Calculated properties

Task: estimate the HSE12s result for Ag2Au6Sn (space group Imm2).
Answer: DOS near EF (about ±0.4 eV) 0.239 states/eV per atom and mixing enthalpy with respect to I4/mmm Au8Sn and I4/mmm Ag8Sn -30.95 meV atom⁻¹

Q: What does DFT (LDA) give for Y2Ir3Ga intermetallic (space group R-3m)?
A: The DOS near EF (about ±0.4 eV) is 0.634 states/eV per atom.